First-principles data

## HfZr$_2$NbN$_4$ in P2/m, monoclinic, C$_\text{N}$ center (next to 2 Hf, 1 Nb and 3 Zr), 1 in 16
r2SCAN meta-GGA results
density of states within about 0.4 eV of the Fermi level: 0.354 states/eV per atom

## CaMg$_2$Pd$_9$ in P4/mmm, tetragonal, Au$_\text{Pd}$ center (site 3 of 4), 1 in 18
BLYP results
density of states within about 0.4 eV of the Fermi level: 0.768 states/eV per atom

## RuAl$_2$ in I4/mmm, tetragonal, (001) facet, 12.6 Å film
DFT (PBEsol) results
surface energy: 1.80 J/m2

## Ga3Al2As5 in Cm, P substituting for As (site 1 of 5), 1 in 15
PBEsol+D3 results
calculated widest gap near the Fermi level: 0.883 eV
calculated gap between filled and empty levels: 0.883 eV
experimental value: Al0.40Ga0.60As (alloy, F-43m): band gap = 1.92 eV (film, 296 K, band-edge photoluminescence peak energy, composition by AES)